Computed values

Within CCSD(T)//ωB97X-D3(BJ), the gas-phase dissociative electron attachment e⁻ + NHCl → NH⁻ + Cl (remark: not checked against measurements) is found to have a thermochemical threshold at 0 K of 2.26 eV.
Within B2GP-PLYP-D3(BJ)//ωB97X-D3(BJ), the F⁻ + SnF(NH2)⁺ ion-pair channel of gas-phase SnF2(NH2) under electron impact (remark: not checked against measurements) is found to have a thermochemical threshold at 0 K of 8.52 eV.
the gas-phase dissociative ionization e⁻ + In(hfac) → In⁺ + hfac + 2 e⁻ (hfac: hexafluoroacetylacetonato) was studied in PBE0-D3(BJ)//ωB97X-D3(BJ) (remark: not checked against measurements), where its thermochemical threshold at 0 K equals 10.02 eV.
the gas-phase dissociative ionization e⁻ + AlH(OSiMe3) → AlH + OSiMe3⁺ (rearranged) + 2 e⁻ was studied in B2GP-PLYP-D3(BJ)//ωB97X-D3(BJ) (remark: not checked against measurements), where its thermochemical threshold at 0 K equals 10.31 eV.
the O⁻ + ReOF2⁺ ion-pair channel of gas-phase ReO2F2 under electron impact was studied in CCSD(T)//ωB97X-D3(BJ) (remark: not checked against measurements; some of this molecule's thresholds have a large triples correction; a ground state's spin is unsure), where its thermochemical threshold at 0 K equals 13.89 eV.
Within CCSD(T)//ωB97X-D3(BJ), the gas-phase DEA reaction BFBr2 + e⁻ → BBr2 + F⁻ (remark: not checked against measurements) is found to have a thermochemical threshold at 0 K of 3.66 eV.
Within CCSD(T)//ωB97X-D3(BJ), the H⁻ + InF⁺ ion-pair channel of gas-phase InHF under electron impact (remark: not checked against measurements) is found to have a thermochemical threshold at 0 K of 9.99 eV.
Within r2SCAN-D4//ωB97X-D3(BJ), the gas-phase dissociative electron attachment e⁻ + SiHEt → SiEt⁻ + H (remark: not checked against measurements) is found to have a thermochemical threshold at 0 K of 2.05 eV.
the gas-phase dissociative ionization e⁻ + HtBu-amd → tBu-amd⁺ (rearranged) + H + 2 e⁻ (parent molecule: N,N'-di-tert-butylacetamidine) was studied in r2SCAN-D4//ωB97X-D3(BJ), where its thermochemical threshold at 0 K equals 9.24 eV.
Within r2SCAN-D4//ωB97X-D3(BJ), the reaction BF2(OH2)(g) + e⁻ → BF(OH2)⁺(g) + F(g) + 2e⁻ (remark: not checked against measurements) is found to have a thermochemical threshold at 0 K of 13.04 eV.
Within B2GP-PLYP-D3(BJ)//ωB97X-D3(BJ), the gas-phase dissociative electron attachment e⁻ + IrMeF2 → IrF2⁻ + CH3 (remark: not checked against measurements) is found to have a thermochemical threshold at 0 K of -0.19 eV.
Within r2SCAN-D4//ωB97X-D3(BJ), the gas-phase dissociative electron attachment e⁻ + iPrCp → C8H10 (SMILES CC(C)C1=CC=C[C]1) + H⁻ (parent molecule: isopropylcyclopentadienyl radical) (remark: not checked against measurements) is found to have a thermochemical threshold at 0 K of 3.99 eV.
the gas-phase dissociative electron attachment e⁻ + InMe(OAc) → In(OAc) + CH3⁻ was studied in CCSD(T)//ωB97X-D3(BJ) (remark: not checked against measurements), where its thermochemical threshold at 0 K equals 0.63 eV.
Within r2SCAN-D4//ωB97X-D3(BJ), the H⁻ + AsBr2⁺ ion-pair channel of gas-phase AsHBr2 under electron impact (remark: not checked against measurements) is found to have a thermochemical threshold at 0 K of 10.36 eV.
the gas-phase dissociative ionization e⁻ + TaF4Cl → TaF3Cl⁺ + F + 2 e⁻ was studied in ωB97M-V//ωB97X-D3(BJ) (remark: not checked against measurements), where its thermochemical threshold at 0 K equals 13.38 eV.
Within r2SCAN-D4//ωB97X-D3(BJ), the gas-phase dissociative electron attachment e⁻ + ZnH(OMe) → ZnH + OCH3⁻ (remark: not checked against measurements) is found to have a thermochemical threshold at 0 K of 2.10 eV.
Within CCSD(T)//ωB97X-D3(BJ), the dissociative ionization channel e⁻ + P(SiH3)2 → P(SiH3)⁺ + SiH3 + 2e⁻ (gas phase, rearranged cation) (remark: not checked against measurements) is found to have a thermochemical threshold at 0 K of 10.94 eV.
F atom elimination from SiFI3 upon gas-phase electron capture to leave the SiI3⁻ anion was studied in CCSD(T)//ωB97X-D3(BJ) (remark: not checked against measurements), where its thermochemical threshold at 0 K equals 2.91 eV.
the gas-phase dissociative ionization e⁻ + BH2(tBu) → BH(tBu)⁺ (rearranged) + H + 2 e⁻ was studied in PBE0-D3(BJ)//ωB97X-D3(BJ) (remark: not checked against measurements), where its thermochemical threshold at 0 K equals 10.05 eV.
Within r2SCAN-D4//ωB97X-D3(BJ), the reaction C2F5Br(g) + e⁻ → CF2Br⁺(g) + CF3⁻(g) + e⁻ (parent molecule: bromopentafluoroethane) (remark: not checked against measurements) is found to have a thermochemical threshold at 0 K of 10.49 eV.
Within B2GP-PLYP-D3(BJ)//ωB97X-D3(BJ), the gas-phase dissociative ionization e⁻ + Ta(NH2)5 → Ta(NH2)4⁺ + NH2 + 2 e⁻ (remark: not checked against measurements) is found to have a thermochemical threshold at 0 K of 8.56 eV.
ion-pair production in the gas phase (e + CH2NH2 → CH2⁺ + NH2⁻ + e) (parent molecule: aminomethyl radical) was studied in r2SCAN-D4//ωB97X-D3(BJ) (remark: not checked against measurements), where its thermochemical threshold at 0 K equals 14.22 eV.
Within B2GP-PLYP-D3(BJ)//ωB97X-D3(BJ), the gas-phase ion-pair formation e⁻ + NbFCl2 → NbCl2⁺ + F⁻ + e⁻ (remark: not checked against measurements) is found to have a thermochemical threshold at 0 K of 10.49 eV.
the gas-phase dissociative ionization e⁻ + RhCp(CO)(NCMe) → RhCp(NCMe)⁺ + CO + 2 e⁻ (NCMe: acetonitrile) was studied in r2SCAN-D4//ωB97X-D3(BJ) (remark: not checked against measurements), where its thermochemical threshold at 0 K equals 8.11 eV.